DFT results

Al2GeS (space group I-42d), neutral missing Al atom (v_{Al}), Al-rich limit | r2SCAN | defect formation enthalpy ΔHf 2.3 eV
BC2Nb4 (space group Cmcm), neutral missing B atom (v_{B}), B-rich limit | r2SCAN | defect formation enthalpy ΔHf 2.1 eV
STAS (Al3O14Si2Sr3Ta), neutral missing O atom (v_{O}), 2d position, fractional coordinates 1/3, 2/3, 0.79, oxygen-rich environment | r2SCAN | defect formation enthalpy ΔHf 5.9 eV
chalcopyrite In0.5Ga0.5As, neutral missing As atom (v_{As}), As-rich limit | r2SCAN+rVV10 | defect formation enthalpy ΔHf 3.0 eV